DFT results

According to optB88-vdW, the (010) facet of Ru<sub>2</sub>RbGe<sub>2</sub> (Fddd, no. 70) (8.0 Å film) has a work function of 3.32 eV.
At the PET-OMat-S (machine-learned potential) level, a neutral Te-on-W antisite in TaWS3Te (P3m1) (24-atom cell, from the pure elements) (remark: doubtful: it includes the strain energy of another functional's geometry) shows a formation energy of 4.27 eV.
According to vdW-DF-C09, ordered MoSe<sub>0.5</sub>Te<sub>1.5</sub> (Pmn2<sub>1</sub>, no. 31) has a theoretical smallest direct gap of 0.810 eV.
According to DFT (PBEsol), the (110) facet of AlCuCoTi (P4mm, no. 99) (7.9 Å film) has a surface energy of 1.86 J/m2.
At the DFT (r2SCAN) level, a neutral Al vacancy (site 2 of 2) in Ga3Al2N5 (R3m) (40-atom cell, from the pure elements) (remark: doubtful: two programs disagree under PBEsol) shows a formation energy of 8.85 eV.
According to DFT (PBE), AlB<sub>2</sub>P<sub>3</sub> (P3m1, no. 156) has a lattice constant a of 3.414 Å, a lattice constant c of 8.645 Å, a density of 2.693 g/cm³, a mean distance to the nearest neighbour of 2.034 Å and a shortest distance between two atoms of 1.971 Å.
According to DFT (PBEsol), the (100) surface of In3P2As (I-4m2) (4.2 Å film) has a theoretical smallest direct gap of 1.607 eV.
According to DFT (r2SCAN), Si incorporated on the C sublattice (SiC) (site 1 of 2) in Ta<sub>2</sub>HfC<sub>3</sub> (Immm, no. 71) (under -1.5% of biaxial strain in the (001) plane ({110} on the underlying cubic axes), 1 in 15) has a density of states within about 0.4 eV of the Fermi level of 0.265 states/eV per atom.
At the DFT (PBEsol) level, the (11-20) surface of GaVC2 (P63mc) (8.2 Å film) shows a surface energy of 2.00 J/m2.
At the PET-OMat-S (machine-learned potential) level, NbTa<sub>7</sub>C<sub>2</sub>N<sub>2</sub> (Pm, no. 6) shows a formation energy of -0.74 eV/atom.
At the DFT (PBE) level, Sn<sub>4</sub>As<sub>3</sub> (R-3m, no. 166) (remark: doubtful: the average over energy may be far from the value at the Fermi level itself, and can even change the other way) shows a density of states within about 0.4 eV of the Fermi level of 0.349 states/eV per atom.
At the rev-vdW-DF2 level, a two-dimensional structure of ordered Sn<sub>0.5</sub>Ge<sub>0.5</sub>Se (Pmc2<sub>1</sub>, no. 26) (1 layer) (remark: doubtful) shows an ionization energy of 4.89 eV.
According to DFT (r2SCAN), C incorporated on the N sublattice (CN) (next to 1 In, 3 Sc and 2 Y) in InSc<sub>2</sub>YN<sub>4</sub> (I-4m2, no. 119) (1 in 16) has a substitution energy of 3.92 eV.
According to PET-OMat-S (machine-learned potential), the (11-20) facet of ordered InP<sub>0.5</sub>Sb<sub>0.5</sub> (P3m1, no. 156) (6.6 Å film) has a surface energy of 0.35 J/m2.
According to PET-OMAD-S+D3(BJ) (machine-learned potential), Zn6TeS2Se3 (C2) has a volume of 21.4 Å³/atom.
At the DFT (PBEsol) level, the (11-20) surface of K4SeTe (R-3m) (11.1 Å film) shows an electron affinity of 1.94 eV.